First-principles data

Pt3Te2Se2S2 (P1) by PBEsol -> enthalpy of mixing ΔH_mix from the R3 end members Pt3Se4S2 and Pt3Te4S2 2.177 meV per atom